## Ti2Zn3Si in #51
DFT-r2SCAN results
remark: the magnetic order is undecided
max. atomic moment: 0.33 μB
volume magnetization μ_0M: 0.00 T
modulus of the electron spin polarization P(E_F): 0.00 %
energy advantage of parallel spin alignment over the best alternative arrangement: -1 meV per magnetic atom

## CuHfSnO5 in Cmc21
r²SCAN+rVV10 results
max. atomic moment: 0.66 μB
volume magnetization μ_0M: 0.00 T
energy advantage of parallel spin alignment over the best alternative arrangement: -13 meV per magnetic atom